With HSE06 hybrid DFT, we obtain for an interstitial nitrogen atom in monoclinic HfO$_2$ (P2$_1$/c, #14) (charge +2, spin 1/2, about C1 symmetry, nucleus: O with 4 Hf at 2.08 to 2.26 Å, 2.42 Å from the atom with the most spin) an isotropic hyperfine parameter a for ¹⁷O of -12.6 MHz, a ¹⁷O anisotropic hfi parameter (A∥ − a)/2 of -3.54 MHz, a ¹⁷O quadrupole coupling constant of -1.17 MHz, an EFG asymmetry parameter η of 0.44, a spin density integrated over the atom's Voronoi cell of 0.019 electrons and a PAW-sphere s spin population of the atom of 0.002 electrons.
Calculations on the band of the Mo-O stretch of O bonded to Mo (one mode per cell) at the reacting site after the step MoO2Cl2 → MoO2Cl* + Cl* on bare Si(100), with buckled dimers (p(2×2)) (1.2 nm² cell) with DFT (PBEsol) (remark: not checked against measurements; the product may have lower forms) yield an IR intensity per cell from the dynamic dipole normal to the surface of 70 km/mol.
With optB88-vdW//r2SCAN+rVV10, we obtain for the reaction Mo(CO)6 → Mo(CO)5* + CO at a full inhibitor layer of acetic acid (bound by AcOH + OH* → C2H3O2* + H2O; 3.4 per nm²) on amorphous SiO$_2$ with 4.1 OH/nm² (1.45 nm² supercell) (remark: not checked against measurements; one patch of a glass that a learned potential made; the slab has a lower form) a transition-state energy relative to the separated reactants of 0.56 eV, an energy barrier with respect to the adsorbed state of 1.41 eV, a TS energy on the inhibited surface relative to that on the uninhibited surface, each at its best site of 0.42 eV, a reaction energy to the adsorbed products, relative to the separated reactants of 0.21 eV and an E(separated products) − E(separated reactants) of 0.50 eV.
Calculations on the reaction TeCl(SH)(g) + e⁻ → TeCl⁺(g) + SH(g) + 2e⁻ with B2GP-PLYP-D3(BJ)//ωB97X-D3(BJ) (remark: not checked against measurements) yield a 0 K thermochemical limit for the reaction of 10.99 eV.
With r2SCAN with HSE06 band edges, we obtain for vanadium (V, which isn't a vacancy) on Si's site in β-Si3N4 (P63/m) (remark: this method missed its lab check) a highest stable charge q of 1 e and a lowest stable charge state of -2 e.
With DD-PBE0 on HSE06 geometries, we obtain for zinc on the gallium site neighboring substitutional nitrogen on the oxygen site in ZnGaInO$_4$ (P2/m, #10) (Ga and Zn ordered in rows, charge +1, spin 1/2, on the O site with 2 Ga and 2 Zn at a mean 1.99 Å, about Cs symmetry, nucleus: Ga with 3 O at 1.84 Å and 1 N at 1.88 Å, 1.88 Å from the atom with the most spin) (remark: this charge is never the stable one; the isotropic part lacks core polarization) an isotropic hyperfine parameter a(⁶⁹Ga) of -74.6 MHz and a b(⁶⁹Ga) (axial hf term, A∥ = a + 2b) of 2.17 MHz.
Calculations on the reaction NH3* + O* → NH2* + OH* on Mo(110) with RPBE//rev-vdW-DF2 (remark: the barrier may be too low, as DFT didn't follow the whole path; a lower minimum lies just before the saddle) yield an activation energy relative to the separately adsorbed reactants of 1.04 eV.
Calculations on H_i near the a-Al$_2$O$_3$/a-SiO$_2$ interface (host a-SiO$_2$, depth from interface 2: 3.5 Å, bonded neighbors: 1 O at q = +1, 2 Al at q = -1) with HSE06 hybrid DFT (remark: one site in one model; a metastable level; not converged with the cell's size; its depth differs with its charge; this method missed its lab check) yield an ε(+1/0) − E$_{VBM}$, a-Al$_2$O$_3$ of 5.11 eV, an energy from the +1/0 transition level up to the amorphous Al$_2$O$_3$ CBM of 0.33 eV, an ε(+1/0) − E$_{VBM}$, a-SiO$_2$ of 5.60 eV and an energy from the +1/0 transition level up to the amorphous SiO$_2$ CBM of 1.88 eV.
With LAK on r2SCAN geometries, we obtain for an O atom (bonded to 2 In and 1 Ga; 2.86 Å from the defect) at an O vacancy holding two H (charge 0; as two H on metals; the missing O was bonded to 1 In and 2 Ga; nearest metals Ga at 1.9 Å, Ga at 2.0 Å, In at 2.2 Å, In at 3.2 Å and Ga at 3.2 Å) in amorphous In-Ga-O with In:Ga = 1:1 (remark: such values missed their lab check; a learned potential made the glass) an oxygen-17 quadrupolar coupling C_Q of 4.74 MHz.
Calculations on a C atom (bonded to 3 H and C; C-C 1.52 Å; one of 2 alike) of intact adsorbed AlEt3 on Ru(0001) (clean surface) (adsorbate coverage of 0.99 per nm²) with PBEsol ΔSCF on r2SCAN+rVV10 geometries (remark: its lab check passed, but had no case like this; partly dissociated, with a bond stretched by over 18%) yield a binding energy of the C 1s photoemission line (zero at the Fermi level, calibrated using one measured line) of 284.29 eV.
Calculations on a free-standing (001) slab, 3.05 nm thick, of AlTi (P4/mmm, #123) (indices of the four-atom cell, 15 atomic layers, both faces Al-terminated, 300 K, current along [100]) with PBEsol on rescaled r2SCAN geometries (remark: not checked against measurements) yield a ballistic conductance per unit width of 29.5 G₀/nm, a Sharvin conductance per unit area of 0.756 ×10¹⁵ S/m², a bulk-normalized ballistic conductance per area of 0.845 and a bulk-normalized conductivity (CRTA, same τ as bulk) of 0.757.
Calculations on the gas-phase dissociation Ru(allyl)(CO)3⁺ → Ru(allyl)(CO)2⁺ + CO with ωB97M-V//ωB97X-D3(BJ) (remark: not checked against measurements; far from the other functionals) yield an energy of dissociation at 0 K of 1.58 eV.
With a mean-field microkinetic model on RPBE//rev-vdW-DF2 (worse than guessing on published processes), we obtain for thermal ALD of Ir on Ir(111) from IrCl(CO)3, then Si2H6 (doses: 10 Pa for 2 s then 100 Pa for 10 s, with 5 s purges) (remark: this model missed its lab check; the model has no sink for the precursor's carbon, so any that stays limits growth; some by-products' volatility is assumed; self-limited growth, with solid IrSi favoured) a net growth per cycle of iridium at a deposition temperature of 200 °C of 1.3 atoms/nm².
Calculations on the loss of H⁺ from [Ni(C$_3$H$_4$N$_2$)(H$_2$O)$_5$]²⁺ to form [Ni(C$_3$H$_4$N$_2$)(OH)(H$_2$O)$_4$]⁺ in aqueous solution (ligand, in any protonation state: pyrazole) with ωB97M-V/SMD//B3LYP-D4 with 12 explicit outer waters (remark: this method missed its lab check; the method's mean absolute error on like measurements is 1.6 log units) yield a −log₁₀ K$_a$ (T = 25 °C) of 8.8 and a Δ$_r$G° at 25 °C of 50.1 kJ/mol.
Calculations on an O atom (neighbours In at 2.06 Å (which has 4 O), In at 2.09 Å (5 O), In at 2.25 Å (6 O), In at 2.54 Å (7 O); 2.5 Å from the defect) at an O vacancy holding one H (charge +1; as H on metal; the missing O was bonded to 3 In; nearest metals In at 2.1 Å, In at 2.1 Å, In at 2.6 Å, In at 3.3 Å and Zn at 3.5 Å) in amorphous In-Ga-Zn-O (In:Ga:Zn = 2:1:2) with LAK on r2SCAN geometries (remark: such values missed their lab check; a learned potential made the glass) yield an oxygen-17 quadrupolar coupling C_Q of 2.65 MHz and an EFG asymmetry parameter η of 0.43.
With r2SCAN on r2SCAN+rVV10 geometries, we obtain for a surface Rh atom (bonded to H and 9 Rh; level with the adsorbate-free surface's top heavy atom; one of 3 alike) beside reacted HBr (split into Br (on Rh) and H (on Rh)) on Rh(111) (clean surface) (adsorbate coverage of 1.01 per nm²) (remark: other products may be lower) a Bader effective charge of rhodium in the ground state of -0.01 e, a final-state partial charge on Rh from Bader analysis, including the charge of the core hole of -0.12 e and a range of initial-state Rh 3d5/2 core-level shifts among like atoms (max − min) of 0.10 eV.
Calculations on ClF3 adsorbed on hydroxylated anatase TiO2(001), with 4.7 terminal OH per nm² (coverage 0.78 per nm², intact) with r2SCAN+rVV10 (remark: partly dissociated, with a bond stretched by over 18%; the real surface's reconstruction is left out) yield a length of the shortest adsorbate-to-surface F-Ti bond of 1.92 angstrom, a length of the shortest adsorbate-to-surface Cl-O bond of 1.77 angstrom and a largest change in Cl-F bond length on adsorption of 0.460 angstrom.
With r2SCAN+rVV10, we obtain for dicarbonyl(cyclopentadienyl)(ethyl)ruthenium adsorbed on amorphous Al$_2$O$_3$ with 7.2 OH/nm² (1.11 nm² supercell) (remark: not checked against measurements; includes a surface proton's move; one patch of a glass that a learned potential made; the slab has a lower form) an E$_{ads}$ of the molecule (negative = bound) of -0.99 eV.
With r2SCAN meta-GGA, we obtain for an O atom (bonded to 1 In and 3 Zn; 3.93 Å from the defect) at an O vacancy holding one H (charge -1; as H on metal; the missing O was bonded to 2 In and 1 Zn; nearest metals In at 1.6 Å, In at 2.1 Å, In at 2.2 Å, Zn at 2.6 Å and Zn at 3.1 Å) in amorphous In-Ga-Zn-O (In:Ga:Zn = 3:1:1) (remark: such values missed their lab check; a learned potential made the glass; it may ionize in a larger cell; metals trap two of the electrons, and in HSE06 such forms are almost never as stable as charge +1; the sign means little, as η is near 1) an oxygen-17 quadrupolar coupling C_Q of 2.41 MHz and an EFG asymmetry parameter η of 0.97.